First-principles data

Within GGA-PBEsol, Fe7Pd in Im-3m is found to have a net spin moment of 2.31 Bohr magnetons per atom.

Within LDA, NaRhSe2 in R-3m is found to have a C13 of 40.54 GPa, a C33 of 64.76 GPa, a C44 of 25.23 GPa, a Poisson's ratio (Voigt–Reuss–Hill average) of 0.293, a longitudinal sound speed in the polycrystalline material of 4.102 km s⁻¹ and a transverse acoustic velocity v_T in polycrystalline form of 2.221 km s⁻¹.

Within HSE06, CuAg2In in I4/mmm is found to have a density of electronic states g(E) within roughly 0.2 eV on either side of the Fermi level of 0.268 states/eV per atom, a Fermi velocity averaged over the Fermi surface of 13.56 10⁵ m/s, a C11 of 90.45 GPa, a C12 of 96.91 GPa, a C13 of 82.53 GPa and a C33 of 101.2 GPa.

Within GGA-PBEsol, YNiHgSn2 in I-4m2 is found to have a formation energy per atom of -0.23 eV per atom.

Within SCAN, ordered Si0.5Ge0.375Sn0.125 in P3m1 (remark: doubtful: the gap is so narrow that the bands may be crossed or inverted) is found to have a calculated min. direct gap of 0.069 eV.

Within DD-RSH-CAM, ordered Ba0.5Ca0.5AgTeF in P4mm (pressurized to 1 GPa) is found to have a calculated energy band gap of 2.73 eV.

Nb2Ta in C2/m (uniaxially strained by +0.5% along [100]) was studied in r²SCAN, where its unit-cell parameter a equals 4.688 Å, its b-axis lattice constant equals 4.654 Å, its lattice constant c equals 5.481 Å, its calculated density equals 11.26 g/cm^3, its average distance from each atom to its closest neighbor equals 2.846 Å and its smallest first-neighbour distance of tantalum equals 2.863 Å.

ordered Mg0.25Cd0.5Hg0.25Te in P3m1 was studied in PET-MAD-S 1.6+D3(BJ) (machine-learned potential), where its C44 equals 10.82 GPa, its Poisson's ratio (Voigt–Reuss–Hill average) equals 0.351, its longitudinal sound speed in the polycrystalline material equals 3.137 km s⁻¹, its transverse acoustic velocity v_T in polycrystalline form equals 1.501 km s⁻¹ and its Θ_D (elastic) equals 154.7 K.

Within SCAN, ordered Hf0.5Zr0.5WV2Ge2 in I4mm is found to have a formation energy per atom of -0.38 eV per atom.

Ba2H2O2ClBr in P3m1 was studied in GGA-PBEsol, where its compression modulus equals 32 GPa.

Rh2CoSb in I4/mmm was studied in GGA-PBEsol, where its formation energy per atom equals -0.18 eV per atom.

Within PET-OMAD-S+D3(BJ) (machine-learned potential), Ag2CdGeTe4 in I-42m is found to have a formation energy per atom of 0.01 eV per atom.